With ωB97M-V//ωB97X-D3(BJ), we obtain for dissociative electron attachment to gas-phase VO$_2$Br yielding VOBr⁻ + O (remark: not checked against measurements; unsure, as CCSD(T) disagrees) a thermochemical threshold energy at 0 K of 3.16 eV.
Calculations on the gas-phase reaction Bi(NEt2)3 → Bi(NHEt)(NEt2)2 + C2H4 with ωB97M(2)//PBE0-D3(BJ) (remark: not checked against measurements) yield a reaction enthalpy at 298 K of 77.6 kJ/mol.
With harmonic transition-state theory on optB88-vdW//rev-vdW-DF2, we obtain for the reaction MoO2Br* → MoOBr* + O* on Mo(321) (remark: the same calculation in rev-vdW-DF2 missed its lab check on barriers; no saddle was found on the path) a log10 of the forward rate constant in s⁻¹ (200 °C) of 7.5, a log10 of the forward rate constant in s⁻¹ (300 °C) of 8.6, a log10 of the forward rate constant in s⁻¹ (400 °C) of 9.4 and a log10 of the backward rate constant in s⁻¹ (300 °C, per site at unit coverages) of 5.3.
With r2SCAN+rVV10, we obtain for NO on the hydroxylated (001) facet of anatase-phase TiO$_2$ carrying 4.7 terminal OH groups per nm² (molecular adsorption, coverage 0.78 nm⁻²) (remark: the real surface's reconstruction is left out) a net Bader charge on the adsorbate of 0.04 e, a vacuum level shift on adsorption of -0.16 eV and a magnitude of the adsorbate's Hirshfeld spin moment of 0.87 μB.
Calculations on H at an interstitial site in amorphous In-Ga-Zn oxide (In:Ga:Zn = 3:2:1 at. ratio) (charge +1, as a hydroxyl whose O is bonded to In at 2.26 Å, In at 2.28 Å, In at 2.39 Å, In at 2.54 Å, with the next O 1.98 Å from H) with r2SCAN (remark: a learned potential made the glass; this method's wavenumbers just missed their lab check) yield a harmonic O-H stretch wavenumber of 3461 cm-1, a O-H bond length of 0.981 Å and a Bader charge of H of 0.60 e.
With r2SCAN-D4//ωB97X-D3(BJ), we obtain for an intermediate of the gas-phase ligand exchange ZnCl2 + AlH(CH3)2 → ZnHCl + Al(CH3)2Cl (singlet, with both the old and the new bonds) (remark: not checked against measurements) an enthalpy at 298 K relative to the separated reactants of -141.4 kJ/mol.
With r2SCAN+rVV10//rev-vdW-DF2, we obtain for the reaction RuCl2(CO)3(g) + O3(g) → Ru(s) + 3 CO2(g) + Cl2(g) (remark: this method missed its lab check, putting depositions too far uphill) an electronic reaction energy of -7.14 eV, a reaction free energy with each gas at 1 bar (200 °C) of -8.06 eV, a reaction free energy with each gas at 1 bar (300 °C) of -8.26 eV and a reaction free energy with each gas at 1 bar (400 °C) of -8.46 eV.
Calculations on Pb$_2$Ag$_5$O$_6$ [P$\bar{3}$1m] (DFT-r2SCAN optimised crystal structure) with PBEsol + Boltzmann transport with a constant relaxation time (remark: the same calculation in r2SCAN missed its lab check on Hall coefficients for a constant mean free path) yield an ordinary weak-field Hall coefficient at 295 K (negative if electron-like) (field along a) of -5.17 ×10⁻¹⁰ m³/C, an ordinary weak-field Hall coefficient at 295 K (negative if electron-like) (field along c) of -13.0 ×10⁻¹⁰ m³/C and an ordinary weak-field Hall coefficient at 295 K (negative if electron-like) (averaged over directions) of -7.78 ×10⁻¹⁰ m³/C.
With PBE0-D3(BJ), we obtain for the gas-phase reaction SiMe3(NEtMe) → SiMe3(NHMe) + C2H4 a magnitude of the transition state's imaginary frequency of 830 cm-1, a C-H distance in the transition state (breaking bond) of 1.753 Å, a N-C distance in the transition state (breaking bond) of 1.575 Å and a N-H distance in the transition state (forming bond) of 1.128 Å.
Calculations on an In atom (bonded to 6 O; 2.53 Å from the defect) at an O vacancy (charge +2; the missing O was bonded to 2 In and 2 Zn; nearest metals In at 2.0 Å, Zn at 2.4 Å, In at 2.5 Å, Zn at 3.2 Å and Zn at 3.3 Å) in a-In–Ga–Zn–O with cation ratio In:Ga:Zn = 1:1:2 with LAK on r2SCAN geometries (remark: such values missed their lab check, which had only other elements; a learned potential made the glass; includes a lasting rearrangement of the glass) yield a quadrupole coupling C_Q of ¹¹⁵In of 235 MHz.
Calculations on polar orthorhombic ZrO$_2$ whose cation sites are 6.25% La and 3.12% Ti, with 1.56% of the O sites vacant to compensate (zero stress, single Zr$_{29}$La$_2$TiO$_{63}$ SQS, single domain, axis 1 ∥ long axis, axis 3 ∥ P (fluorite reference)) with LDA (remark: not checked against measurements) yield a piezoelectric constant d33 of -4.0 pm/V, a piezoelectric constant d31 of 0.0 pm/V, a piezoelectric constant d32 of -3.5 pm/V, a piezoelectric constant d15 of -1.9 pm/V, a piezoelectric constant d24 of 10.7 pm/V and a piezoelectric constant d33,f of a clamped film (along c) of -5.28 pm/V.
Calculations on polar orthorhombic (Pca21) HfO$_2$ with In on 3.12% of the cation sites and Nb on 3.12% of the cation sites (relaxed lattice parameters and positions (zero stress), one Hf$_{30}$InNbO$_{64}$ SQS, no configurational averaging) with HSE06 (remark: not checked against measurements) yield a Hill bulk modulus of 213 GPa and a Hill shear modulus of 116 GPa.